Simulation summary

crystal; symmetry; case; theory; remark; lattice thermal conductivity κL of an individual 100 nm crystallite along the a axis [W m-1 K-1]; single-grain lattice thermal conductivity κl (b axis, 100 nm grain) [W m-1 K-1]; phonon thermal conductivity in the c direction inside one 100 nm grain [W m-1 K-1]
MgZrSe3; No. 11; at 300 K; r²SCAN+rVV10; -; 1.0; 2.7; 1.5
Cu2MgO4; I41/a; at 600 K; r²SCAN; -; 2.7; 2.7; 2.9
Zn2SnS4; No. 121; at 600 K; r²SCAN; -; 2.2; 2.2; 3.4
beta-WB; Cmcm; at 600 K; r²SCAN; "metallic, and in good metals electrons carry most of the heat; by r2SCAN, their part is 56 W/(m K) at 300 K; the lattice part leaves out scattering by electrons, so may be too high"; 8.5; 9.3; 11